Computed values

CuAu-I ordered InGaAs2 (space group P-4m2), S on As's site next to a vacancy of In, In and Ga in alternate (001) planes (the real alloy is mostly random), charge -2, Cs symmetry
functional: r²SCAN
mean distance from S to 2 Ga neighbours (for the defect's S, 64-site cell, one k-point): 2.408 Å
net spin moment: 0 μB